{"formula": "Au4CaCd2", "sg": "I4/mmm, tetragonal", "xc": "r²SCAN", "unscreened Drude ħω_p [eV]": 5.64, "lowest principal unscreened plasma frequency [eV]": 5.40, "−Re(ε)/Im(ε) at a wavelength of 633 nm": 0.63, "solar absorptivity of the opaque material [%]": 30, "visible light transmittance of a 10 nm film [%]": 23, "hyperbolic bandwidth [eV]": 0.00}
{"formula": "B2Br3C3Ce6", "sg": "P2/m, monoclinic", "xc": "r²SCAN", "unscreened Drude ħω_p [eV]": 1.08, "lowest principal unscreened plasma frequency [eV]": 0.43, "lowest plasmon energy [eV]": 10.81, "solar absorptivity of the opaque material [%]": 64, "visible light transmittance of a 10 nm film [%]": 51, "hyperbolic bandwidth [eV]": 0.00}
{"formula": "La2Au2Si3", "sg": "Cmcm", "xc": "r²SCAN", "unscreened Drude ħω_p [eV]": 2.56, "lowest principal unscreened plasma frequency [eV]": 1.78, "lowest plasmon energy [eV]": 14.04, "solar absorptivity of the opaque material [%]": 46, "visible light transmittance of a 10 nm film [%]": 21, "hyperbolic bandwidth [eV]": 0.00}
{"formula": "Ni2CuBi4", "sg": "Cmcm", "xc": "r²SCAN+rVV10", "unscreened Drude ħω_p [eV]": 3.67, "lowest principal unscreened plasma frequency [eV]": 2.87, "lowest plasmon energy [eV]": 15.02, "solar absorptivity of the opaque material [%]": 44, "visible light transmittance of a 10 nm film [%]": 23, "hyperbolic bandwidth [eV]": 0.00}
{"formula": "LaSi5", "sg": "C2/m, monoclinic", "xc": "r²SCAN", "unscreened Drude ħω_p [eV]": 1.77, "lowest principal unscreened plasma frequency [eV]": 1.33, "lowest plasmon energy [eV]": 15.15, "solar absorptivity of the opaque material [%]": 49, "visible light transmittance of a 10 nm film [%]": 22, "hyperbolic bandwidth [eV]": 0.00}
{"formula": "Mg2P2Rh5Sc", "sg": "P4/mbm, tetragonal", "xc": "r²SCAN", "unscreened Drude ħω_p [eV]": 3.87, "lowest principal unscreened plasma frequency [eV]": 2.04, "lowest plasmon energy [eV]": 18.93, "−Re(ε)/Im(ε) at a wavelength of 633 nm": 0.06, "solar absorptivity of the opaque material [%]": 44, "visible light transmittance of a 10 nm film [%]": 34}
{"formula": "Ca2Pd2Pt", "sg": "C2/c, monoclinic", "xc": "r²SCAN", "unscreened Drude ħω_p [eV]": 3.08, "lowest principal unscreened plasma frequency [eV]": 2.66, "lowest plasmon energy [eV]": 8.05, "−Re(ε)/Im(ε) at a wavelength of 633 nm": 0.04, "solar absorptivity of the opaque material [%]": 47, "visible light transmittance of a 10 nm film [%]": 31}
{"formula": "AgLaPdY", "sg": "F-43m, cubic", "xc": "r²SCAN", "unscreened Drude ħω_p [eV]": 4.70, "lowest plasmon energy [eV]": 5.24, "solar absorptivity of the opaque material [%]": 42, "visible light transmittance of a 10 nm film [%]": 40, "absorptive part ε2 of the interband dielectric function averaged from 800 to 2500 nm": 22}
{"formula": "HfS2Sn", "sg": "R-3m, rhombohedral", "xc": "r²SCAN", "unscreened Drude ħω_p [eV]": 5.29, "lowest principal unscreened plasma frequency [eV]": 3.61, "lowest plasmon energy [eV]": 2.58, "width of the transparency window above the plasmon [eV]": 0.00, "−Re(ε)/Im(ε) at a wavelength of 633 nm": 0.37, "solar absorptivity of the opaque material [%]": 46}
{"formula": "NbMo3Ga2C2", "sg": "P3m1", "xc": "r²SCAN", "unscreened Drude ħω_p [eV]": 4.62, "lowest principal unscreened plasma frequency [eV]": 2.50, "lowest plasmon energy [eV]": 22.22, "solar absorptivity of the opaque material [%]": 43, "visible light transmittance of a 10 nm film [%]": 29, "hyperbolic bandwidth [eV]": 0.00}
{"formula": "IrGa2Sn", "sg": "Cmcm", "xc": "r²SCAN", "unscreened Drude ħω_p [eV]": 4.36, "lowest principal unscreened plasma frequency [eV]": 3.83, "lowest plasmon energy [eV]": 16.54, "solar absorptivity of the opaque material [%]": 42, "visible light transmittance of a 10 nm film [%]": 18, "hyperbolic bandwidth [eV]": 0.00}
{"formula": "LaNiRhY", "sg": "Amm2, orthorhombic", "xc": "r²SCAN", "unscreened Drude ħω_p [eV]": 4.00, "lowest principal unscreened plasma frequency [eV]": 3.64, "lowest plasmon energy [eV]": 10.07, "−Re(ε)/Im(ε) at a wavelength of 633 nm": 0.07, "solar absorptivity of the opaque material [%]": 42, "visible light transmittance of a 10 nm film [%]": 20}